First-principles data

Compound	Symmetry	Case	Functional	Density of states within about 0.2 eV of the Fermi level [states/eV per atom]	Mean Fermi velocity [10⁵ m/s]
ZrCu2Al	Fm-3m	on the lattice of ZrCu2Cd	PBE+SOC	0.347	6.685